First-principles data

SG4 predicts that Mg₆Si₂NF (Fm3̄m) (-0.8% (111) biaxial strain) has an energy relative to the unstrained cell of 1.043 meV/atom and a mean in-plane stress, positive in tension of -1.284 GPa.

r2SCAN+D3(BJ) gives Si₂CO₆ (C2) (+1% (001) biaxial strain) an energy relative to the unstrained cell of 0.797 meV/atom and a mean in-plane stress, positive in tension of 1.708 GPa.

PBEsol predicts that In₂Al₅As₆Sb (R3m) ([11̄00] axis strained by +1.5%, remaining dimensions unchanged) has an energy relative to the unstrained cell of 1.675 meV/atom and a uniaxial stress, positive in tension of 1.525 GPa.

PBEsol predicts that Au₂InBi₂ (P2₁/m) (-0.8% (100) biaxial strain) has an energy relative to the unstrained cell of 1.073 meV/atom and a mean in-plane stress, positive in tension of -0.659 GPa.